| Compound | Symmetry | Case | Theory | Fault-induced potential step ΔV (electron potential energy), crossing towards the cation face [eV] |
|---|---|---|---|---|
| SiC | F-43m | coherent twin boundary on (111), a rotation twin, under 3% compressive strain along the plane's normal, counting the work against that constant stress | LDA on r2SCAN geometries | 0.169 |
| aluminum arsenide | F-43m | (111) coherent twin boundary, rotational twin, ε_xx = ε_yy = +2% (x, y in the twin plane) | PBEsol on r2SCAN geometries | 0.033 |
| GaP | F-43m | coherent twin boundary on (111), a rotation twin, under 3% tensile strain along the plane's normal, counting the work against that constant stress | LDA on r2SCAN geometries | -0.008 |
| GaSb | F-43m | intrinsic stacking fault on (111), under 2% compressive biaxial strain in the plane | HSE06 on r2SCAN geometries | -0.023 |
| indium phosphide | F-43m | (111) coherent twin boundary, ortho-twin, ε_∥ = −2% (biaxial) | LDA on r2SCAN geometries | 0.000 |
| zinc sulphide | P6_3mc | extrinsic (extra-plane) stacking fault on (0001) | PBEsol on r2SCAN geometries | -0.024 |
| cadmium telluride | F-43m | extrinsic (extra-plane) stacking fault on (111) | PBEsol on r2SCAN geometries | 0.009 |
| indium nitride | P6_3mc | I_2 stacking fault on (0001), ε_xx = ε_yy = +2%, with x and y in the plane | HSE06 on r2SCAN geometries | -0.316 |
| indium arsenide | F-43m | intrinsic SF on (111), stretched by 3% perpendicular to the plane, with the work term for that constant stress included | PBEsol on r2SCAN geometries | 0.012 |
| aluminum nitride | P6_3mc | four-layer cubic inclusion on (0001), both boundaries taken together | HSE06 on r2SCAN geometries | -1.141 |
| BAs | F-43m | intrinsic stacking fault on (111), under 2% compressive biaxial strain in the plane | HSE06 on r2SCAN geometries | -0.052 |
| gallium nitride | P6_3mc | I_2 stacking fault on (0001), ε_xx = ε_yy = +2%, with x and y in the plane | HSE06 on r2SCAN geometries | -0.272 |